DFT results

When hole transport in La₃MoN₅ (No. 140) is calculated with r²SCAN with spin–orbit coupling (remark: The undoped crystal's own electrons and holes change the coefficient by 10 μV/K or more up to 10¹⁹ per cm³ at 900 K, and the second set's often at heavier doping and lower temperature too. Those values hang on the gap, and on giving electrons and holes the same relaxation time. r2SCAN usually makes a gap too narrow. HSE06 gives these bands a gap of 1.48 eV), the Seebeck coefficient at 900 K (doping 1e+18 per cm³) is 378 μV/K, the Seebeck coefficient at 900 K (doping 1e+19 per cm³) is 565 μV/K, the Seebeck coefficient at 900 K (doping 1e+20 per cm³) is 383 μV/K and the Seebeck coefficient at 900 K (doping 1e+21 per cm³) is 187 μV/K.

When hole transport in K2NiF4-type dicalcium germanate (No. 139) is calculated with r²SCAN with spin–orbit coupling, the Seebeck coefficient at 900 K (doping 1e+18 per cm³) is 780 μV/K, the Seebeck coefficient at 900 K (doping 1e+19 per cm³) is 581 μV/K, the Seebeck coefficient at 900 K (doping 1e+20 per cm³) is 384 μV/K and the Seebeck coefficient at 900 K (doping 1e+21 per cm³) is 196 μV/K.

We ran r²SCAN with spin–orbit coupling on CB electrons in CNAS (Ca₃Al₃NbSi₂O₁₄) and found that its Seebeck coefficient at 900 K (doping 1e+18 per cm³) is -802 μV/K, its Seebeck coefficient at 900 K (doping 1e+19 per cm³) is -604 μV/K, its Seebeck coefficient at 900 K (doping 1e+20 per cm³) is -405 μV/K and its Seebeck coefficient at 900 K (doping 1e+21 per cm³) is -204 μV/K.

When CB electrons in Nb₃TeI₇ (No. 156) is calculated with HSE06 with spin–orbit coupling, the Seebeck coefficient at 900 K (doping 1e+18 per cm³) is -576 μV/K, the Seebeck coefficient at 900 K (doping 1e+19 per cm³) is -493 μV/K, the Seebeck coefficient at 900 K (doping 1e+20 per cm³) is -298 μV/K and the Seebeck coefficient at 900 K (doping 1e+21 per cm³) is -101 μV/K.

When CB electrons in clinopyroxene CaZnGe₂O₆ (No. 15) is calculated with HSE06 with spin–orbit coupling, the Seebeck coefficient at 900 K (doping 1e+18 per cm³) is -505 μV/K, the Seebeck coefficient at 900 K (doping 1e+19 per cm³) is -309 μV/K and the Seebeck coefficient at 900 K (doping 1e+20 per cm³) is -133 μV/K.

We ran HSE06 with spin–orbit coupling on holes in Ba5Sb4 (Cmce) and found that its Seebeck coefficient at 900 K (doping 1e+18 per cm³) is 152 μV/K, its Seebeck coefficient at 900 K (doping 1e+19 per cm³) is 316 μV/K, its Seebeck coefficient at 900 K (doping 1e+20 per cm³) is 208 μV/K and its Seebeck coefficient at 900 K (doping 1e+21 per cm³) is 38 μV/K.

We ran r²SCAN with spin–orbit coupling on hole transport in Ba₄Ti₃O₁₀ (No. 139) and found that its Seebeck coefficient at 900 K (doping 1e+18 per cm³) is 842 μV/K, its Seebeck coefficient at 900 K (doping 1e+19 per cm³) is 644 μV/K, its Seebeck coefficient at 900 K (doping 1e+20 per cm³) is 446 μV/K and its Seebeck coefficient at 900 K (doping 1e+21 per cm³) is 251 μV/K.

When holes in CaSc2TiO6 (R3) is calculated with HSE06 with spin–orbit coupling, the Seebeck coefficient at 900 K (doping 1e+18 per cm³) is 865 μV/K, the Seebeck coefficient at 900 K (doping 1e+19 per cm³) is 666 μV/K, the Seebeck coefficient at 900 K (doping 1e+20 per cm³) is 468 μV/K and the Seebeck coefficient at 900 K (doping 1e+21 per cm³) is 272 μV/K.

When hole transport in Si₂Se (No. 63) is calculated with r²SCAN with spin–orbit coupling (remark: The undoped crystal's own electrons and holes change the coefficient by 10 μV/K or more up to 10¹⁹ per cm³ at 300 K, up to 10²⁰ at 600 K and up to 10²⁰ at 900 K, and the second set's often at heavier doping and lower temperature too. Those values, of which some even have their sign reversed, hang on the gap, and on giving electrons and holes the same relaxation time. r2SCAN usually makes a gap too narrow. HSE06 gives these bands a gap of 0.50 eV), the Seebeck coefficient at 900 K (doping 1e+18 per cm³) is -19 μV/K, the Seebeck coefficient at 900 K (doping 1e+19 per cm³) is 2 μV/K and the Seebeck coefficient at 900 K (doping 1e+20 per cm³) is 116 μV/K.

When CB electrons in Ca₄AsPO (No. 107) is calculated with r²SCAN with spin–orbit coupling, the Seebeck coefficient at 900 K (doping 1e+18 per cm³) is -522 μV/K, the Seebeck coefficient at 900 K (doping 1e+19 per cm³) is -326 μV/K and the Seebeck coefficient at 900 K (doping 1e+20 per cm³) is -150 μV/K.

When electrons in CdAl4P4Se (R3m) is calculated with r²SCAN with spin–orbit coupling, the Seebeck coefficient at 900 K (doping 1e+18 per cm³) is -616 μV/K, the Seebeck coefficient at 900 K (doping 1e+19 per cm³) is -419 μV/K, the Seebeck coefficient at 900 K (doping 1e+20 per cm³) is -226 μV/K and the Seebeck coefficient at 900 K (doping 1e+21 per cm³) is -70 μV/K.

When hole transport in Ag₂SiS₃ (No. 14) is calculated with r²SCAN with spin–orbit coupling, the Seebeck coefficient at 900 K (doping 1e+18 per cm³) is 765 μV/K, the Seebeck coefficient at 900 K (doping 1e+19 per cm³) is 567 μV/K, the Seebeck coefficient at 900 K (doping 1e+20 per cm³) is 369 μV/K and the Seebeck coefficient at 900 K (doping 1e+21 per cm³) is 178 μV/K.

When hole transport in Mg₂ScNbO₆ (No. 146) is calculated with r²SCAN with spin–orbit coupling, the Seebeck coefficient at 900 K (doping 1e+18 per cm³) is 865 μV/K, the Seebeck coefficient at 900 K (doping 1e+19 per cm³) is 667 μV/K, the Seebeck coefficient at 900 K (doping 1e+20 per cm³) is 468 μV/K and the Seebeck coefficient at 900 K (doping 1e+21 per cm³) is 273 μV/K.

When CB electrons in Cu₂HgGeSe₂S₂ (No. 42) is calculated with r²SCAN with spin–orbit coupling (remark: The undoped crystal's own electrons and holes change the coefficient by 10 μV/K or more up to 10¹⁸ per cm³ at 600 K and up to 10¹⁹ at 900 K, and the second set's often at heavier doping and lower temperature too. Those values hang on the gap, and on giving electrons and holes the same relaxation time. r2SCAN usually makes a gap too narrow. HSE06 gives these bands a gap of 0.81 eV), the Seebeck coefficient at 900 K (doping 1e+18 per cm³) is -105 μV/K, the Seebeck coefficient at 900 K (doping 1e+19 per cm³) is -138 μV/K and the Seebeck coefficient at 900 K (doping 1e+20 per cm³) is -133 μV/K.

When CB electrons in Ca(OH)₂ (calcium dihydroxide) (No. 164) is calculated with HSE06 with spin–orbit coupling, the Seebeck coefficient at 900 K (doping 1e+18 per cm³) is -546 μV/K, the Seebeck coefficient at 900 K (doping 1e+19 per cm³) is -349 μV/K and the Seebeck coefficient at 900 K (doping 1e+20 per cm³) is -165 μV/K.

We ran HSE06 on CB electrons in Dion–Jacobson CsNdTa₂O₇ (No. 123) and found that its Seebeck coefficient at 900 K (doping 1e+18 per cm³) is -578 μV/K, its Seebeck coefficient at 900 K (doping 1e+19 per cm³) is -380 μV/K, its Seebeck coefficient at 900 K (doping 1e+20 per cm³) is -189 μV/K and its Seebeck coefficient at 900 K (doping 1e+21 per cm³) is -55 μV/K.

When hole transport in BiInS (No. 12) is calculated with r²SCAN with spin–orbit coupling (remark: The undoped crystal's own electrons and holes change the coefficient by 10 μV/K or more up to 10¹⁹ per cm³ at 600 K and up to 10¹⁹ at 900 K, and the second set's often at heavier doping and lower temperature too. Those values hang on the gap, and on giving electrons and holes the same relaxation time. r2SCAN usually makes a gap too narrow. HSE06 gives these bands a gap of 0.41 eV), the Seebeck coefficient at 900 K (doping 1e+18 per cm³) is 4 μV/K, the Seebeck coefficient at 900 K (doping 1e+19 per cm³) is 159 μV/K, the Seebeck coefficient at 900 K (doping 1e+20 per cm³) is 214 μV/K and the Seebeck coefficient at 900 K (doping 1e+21 per cm³) is 51 μV/K.

When CB electrons in Ba₂OBr₂ (No. 72) is calculated with HSE06 with spin–orbit coupling, the Seebeck coefficient at 900 K (doping 1e+18 per cm³) is -581 μV/K, the Seebeck coefficient at 900 K (doping 1e+19 per cm³) is -384 μV/K, the Seebeck coefficient at 900 K (doping 1e+20 per cm³) is -200 μV/K and the Seebeck coefficient at 900 K (doping 1e+21 per cm³) is -65 μV/K.

We ran HSE06 with spin–orbit coupling on CB electrons in SrZr₄(AsO₄)₆ (No. 148) and found that its Seebeck coefficient at 900 K (doping 1e+18 per cm³) is -775 μV/K, its Seebeck coefficient at 900 K (doping 1e+19 per cm³) is -576 μV/K, its Seebeck coefficient at 900 K (doping 1e+20 per cm³) is -378 μV/K and its Seebeck coefficient at 900 K (doping 1e+21 per cm³) is -182 μV/K.

When holes in delafossite CuInO2 (R-3m) is calculated with HSE06 with spin–orbit coupling, the Seebeck coefficient at 900 K (doping 1e+18 per cm³) is 856 μV/K, the Seebeck coefficient at 900 K (doping 1e+19 per cm³) is 658 μV/K, the Seebeck coefficient at 900 K (doping 1e+20 per cm³) is 459 μV/K and the Seebeck coefficient at 900 K (doping 1e+21 per cm³) is 261 μV/K.

When hole transport in Au₃P₁₁ (No. 8) is calculated with HSE06 with spin–orbit coupling, the Seebeck coefficient at 900 K (doping 1e+18 per cm³) is 498 μV/K, the Seebeck coefficient at 900 K (doping 1e+19 per cm³) is 311 μV/K and the Seebeck coefficient at 900 K (doping 1e+20 per cm³) is 143 μV/K.

We ran r²SCAN with spin–orbit coupling on hole transport in KMnO₄ (permanganate of potash) (No. 62) (remark: The holes are so heavy that they may hop rather than move in bands, which the calculation assumes) and found that its Seebeck coefficient at 900 K (doping 1e+18 per cm³) is 866 μV/K, its Seebeck coefficient at 900 K (doping 1e+19 per cm³) is 668 μV/K, its Seebeck coefficient at 900 K (doping 1e+20 per cm³) is 470 μV/K and its Seebeck coefficient at 900 K (doping 1e+21 per cm³) is 273 μV/K.

When CB electrons in Ba₂CuScO₄ (No. 123) is calculated with r²SCAN with spin–orbit coupling, the Seebeck coefficient at 900 K (doping 1e+18 per cm³) is -758 μV/K, the Seebeck coefficient at 900 K (doping 1e+19 per cm³) is -560 μV/K, the Seebeck coefficient at 900 K (doping 1e+20 per cm³) is -363 μV/K and the Seebeck coefficient at 900 K (doping 1e+21 per cm³) is -173 μV/K.

When electrons in Mg3[BPO4(OH)3]2·6H2O (P-1) is calculated with HSE06 with spin–orbit coupling, the Seebeck coefficient at 900 K (doping 1e+18 per cm³) is -552 μV/K, the Seebeck coefficient at 900 K (doping 1e+19 per cm³) is -354 μV/K and the Seebeck coefficient at 900 K (doping 1e+20 per cm³) is -169 μV/K.